Simulation summary

With HSE06+D3(BJ), we obtain for AuN2Te [P-1] (remark: doubtful) a directionally averaged hole effective mass (harmonic mean) of 1.842 m_0.
With TM, we obtain for BaAu2SiSe4 [I222] a directionally averaged hole effective mass (harmonic mean) of 0.480 m_0.
Calculations on In3Al2N2P3 [Imm2] with GGA-PBEsol (remark: doubtful) yield a directionally averaged hole effective mass (harmonic mean) of 0.152 m_0.
With mBEEF, we obtain for In2HfSiO7 [Cm] (remark: doubtful) a directionally averaged hole effective mass (harmonic mean) of 3.029 m_0.